DFT results

compound & functional & remark & harmonic heat capacity at 100 K [J g⁻¹ K⁻¹] & harmonic heat capacity at 150 K [J g⁻¹ K⁻¹] & harmonic heat capacity at 200 K [J g⁻¹ K⁻¹] & harmonic heat capacity at 250 K [J g⁻¹ K⁻¹] & harmonic heat capacity at room temperature [J g⁻¹ K⁻¹] & harmonic heat capacity at 400 K [J g⁻¹ K⁻¹] \\
\hline
a-(ZnO)$_{0.539}$(MgO)$_{0.337}$(In$_2$O$_3$)$_{0.067}$(Ga$_2$O$_3$)$_{0.056}$ & r²SCAN+rVV10 & a learned potential made the glass & 0.227 & 0.338 & 0.424 & 0.487 & 0.532 & 0.587 \\
a-Si$_{0.6}$Al$_{0.4}$O$_{1.518}$N$_{0.188}$ & r²SCAN+rVV10 & a learned potential made the glass & 0.245 & 0.404 & 0.541 & 0.655 & 0.750 & 0.892 \\
a-Si$_{0.78}$B$_{0.22}$O$_{0.42}$N$_{0.98}$ & r²SCAN+rVV10 & a learned potential made the glass & 0.181 & 0.334 & 0.478 & 0.606 & 0.716 & 0.887 \\
a-Ge$_{28}$Sb$_{27}$Te$_{39}$Se$_6$ & r²SCAN+rVV10 & a learned potential made the glass & 0.184 & 0.207 & 0.217 & 0.222 & 0.225 & 0.228 \\
amorphous Si90Al10 oxynitride with 90% N & r²SCAN+rVV10 & a learned potential made the glass & 0.163 & 0.315 & 0.459 & 0.585 & 0.692 & 0.853 \\
a-(SnO$_2$)$_{0.337}$(ZnO)$_{0.337}$(In$_2$O$_3$)$_{0.163}$(GeO$_2$)$_{0.163}$ & r²SCAN+rVV10 & a learned potential made the glass & 0.183 & 0.264 & 0.327 & 0.373 & 0.407 & 0.451 \\
a-(HfO$_2$)$_{0.636}$(Ta$_2$O$_5$)$_{0.156}$(SiO$_2$)$_{0.208}$ & r²SCAN+rVV10 & a learned potential made the glass & 0.128 & 0.189 & 0.237 & 0.274 & 0.303 & 0.341 \\
a-(ZrO$_2$)$_{0.889}$(La$_2$O$_3$)$_{0.111}$ & r²SCAN+rVV10 & a learned potential made the glass & 0.175 & 0.269 & 0.340 & 0.391 & 0.428 & 0.473 \\